niobium trialuminide (I4/mmm, tetragonal), tI8 (D0_22) structure, exact stoichiometry by r2SCAN + transition-state theory with r2SCAN vibrations (remark: this method missed its lab check on diffusion in compounds; leaves out a mechanism that could be faster; uses lower magnetic states in which it wasn't relaxed; a lower path may exist) => local Arrhenius slope −kB ∂ln D/∂(1/T) at 300 °C for net-transport, non-tracer D of Nb within the basal plane 5.04 eV, base-10 logarithm of the in-plane (basal) diffusion coefficient of Nb for net transport rather than tracer motion, in cm²/s, at 100 °C -68.2, base-10 logarithm of the in-plane (basal) diffusion coefficient of Nb for net transport rather than tracer motion, in cm²/s, at 300 °C -44.5, base-10 logarithm of the in-plane (basal) diffusion coefficient of Nb for net transport rather than tracer motion, in cm²/s, at 400 °C -37.9, D0,⟂c(Nb), net-transport diffusion coefficient, not tracer 0.6 cm²/s, activation volume of the non-tracer, net-transport diffusivity of Nb within the ab plane 1.60 atomic volumes